PaRu2Au (space group P4/mmm, #123) by r2SCAN meta-GGA => Au-site Vzz -9.82 ×10²¹ V/m², EFG asymmetry parameter η at the Au site 0.00
Pd12PtAg3 (space group P4/mmm, #123) by r2SCAN meta-GGA => Pt-site Vzz 1.57 ×10²¹ V/m², EFG asymmetry parameter η at the Pt site 0.00
NiRh6Pt (space group C2/m, #12) by r2SCAN meta-GGA => Pt-site Vzz -2.18 ×10²¹ V/m², EFG asymmetry parameter η at the Pt site 0.68
Cu3Au2Ga2 (space group C2/m, #12) by r2SCAN meta-GGA => Au-site Vzz 10.0 ×10²¹ V/m², EFG asymmetry parameter η at the Au site 0.69, Au quadrupolar coupling magnitude 133 MHz, frequency of the uppermost Au NQR line 71.4 MHz
HgZrTeO6 (space group P-31c, #163) by r2SCAN meta-GGA => Hg-site Vzz 1.64 ×10²¹ V/m², EFG asymmetry parameter η at the Hg site 0.00, Hg quadrupolar coupling magnitude 15.3 MHz, frequency of the uppermost Hg NQR line 7.67 MHz
Hg2Ta2O7 (space group Fd-3m) by r2SCAN meta-GGA => Hg-site Vzz -24.9 ×10²¹ V/m², EFG asymmetry parameter η at the Hg site 0.00, Hg quadrupolar coupling magnitude 233 MHz, frequency of the uppermost Hg NQR line 116 MHz, Ta-site Vzz 1.76 ×10²¹ V/m²
BaIr4Si4 (space group I4/m, #87) by r2SCAN meta-GGA => Ir-site Vzz 13.7 ×10²¹ V/m², EFG asymmetry parameter η at the Ir site 0.45
PdPtSn (space group P6_3/mmc, #194) by r2SCAN meta-GGA => Pt-site Vzz 8.06 ×10²¹ V/m², EFG asymmetry parameter η at the Pt site 0.00
BaCa2Ga2 (space group C2/m) by r2SCAN meta-GGA => Ba-site Vzz -11.7 ×10²¹ V/m², EFG asymmetry parameter η at the Ba site 0.58, Ba quadrupolar coupling magnitude 66.6 MHz, frequency of the uppermost Ba NQR line 35.1 MHz, Ca-site Vzz 2.24 ×10²¹ V/m², EFG asymmetry parameter η at the Ca site 0.55
ZnAu2(SO4)4 (space group Fdd2, #43) by r2SCAN meta-GGA => Au-site Vzz -5.83 ×10²¹ V/m², EFG asymmetry parameter η at the Au site 0.85
Ba5RhP (space group P2_1/m, #11) by r2SCAN+rVV10 => Rh-site Vzz 4.55 ×10²¹ V/m², EFG asymmetry parameter η at the Rh site 0.81, P-site Vzz -1.25 ×10²¹ V/m², EFG asymmetry parameter η at the P site 0.45
Cu2HgO4 (space group I4_1/amd, #141) by r2SCAN meta-GGA => Hg-site Vzz -20.4 ×10²¹ V/m², EFG asymmetry parameter η at the Hg site 0.00